Calculated properties

[DFT (PBE)] Ba2SrTi3O9 (P4mm), neutral Ti vacancy (site 2 of 3), 30-atom cell, from the pure elements (remark: doubtful: it includes the strain energy of another functional's geometry): ΔEf = 14.48 eV
[DFT (PBE)] Ru (Fm-3m), (110) surface, 5.4 Å film: density of states within about 0.2 eV of the Fermi energy = 1.450 states/eV per atom
[hybrid DFT (HSE06)] SnSb₂Te₄ (R3̄m), isolated sheet, 2-layer slab: CBM depth below vacuum = 4.25 eV
[non-SCC DFTB (tight binding)] wurtzite BN, C atom occupying a N lattice site, site fraction 1/36: calculated largest gap near EF = 8.617 eV, calculated occupied-unoccupied gap = 0.000 eV; vs measured: undoped BN (h-BN, P63/mmc): band gap = 6.1 eV
[MACE-MPA-0 (machine-learned potential)] zircon (ZrSiO₄), (110) surface, t_film = 4.7 Å: surface formation energy = 1.13 J m⁻²
[DFT (PBE)] Pt₂Ni₄FeMn (P4̄m2): density of states within about 0.4 eV of the Fermi energy = 0.827 states/eV per atom, spin polarisation near the Fermi level = -23.93 %, largest on-site spin moment = 3.553 μB, mixing enthalpy with respect to P4/mmm MnFeNi₆ and P4/mmm MnFePt₆ = -42.58 meV atom⁻¹
[rev-vdW-DF2] SnPbO₂ (P4/nmm), isolated sheet, 3-layer slab (remark: doubtful): CBM depth below vacuum = 2.65 eV
[DFT-LDA] InRbTe₂ (I4/mcm), (101) surface, t_film = 11.3 Å: calculated band-gap energy = 1.31 eV
[DFT (PBEsol)] Al₃ScN₄ (P4̄3m): atomic volume = 11.4 Å3/atom
[DFT (PBEsol)] MoWN2 (P3m1), Cr substituting for W (site 1 of 2), 1 in 8 (remark: doubtful): density of states within about 0.4 eV of the Fermi energy = 0.435 states/eV per atom
[DFT (PBEsol)] zinc-blende InP (F-43m), (110) surface, 16.6 Å film: mean nearest-neighbour distance = 2.530 Å, height difference between the highest and lowest nuclei in the film = 15.02 Å, minimum nearest-neighbour distance = 2.510 Å
[BLYP] SnRbCsI₆ (F4̄3m) (remark: doubtful: the gap is so narrow that the bands may be inverted): average electron effective mass = 0.31 m0
[PBE+D3] ZnMgSe₂ (R3m), (112̄0) surface, t_film = 4.1 Å: IP = 6.04 eV
[DFT (r2SCAN)] VIr3 (I4/mmm): density of states within about 0.4 eV of the Fermi energy = 0.727 states/eV per atom
[DFT (r2SCAN)] CaNi2P2 (I4/mmm), (100) surface, 7.7 Å film: density of states within about 0.2 eV of the Fermi energy = 0.471 states/eV per atom
[DFT-LDA] Ti4Al2CN (P-3m1), Fe substituting for Al, 1 in 8 (remark: doubtful): density of states within about 0.4 eV of the Fermi energy = 0.570 states/eV per atom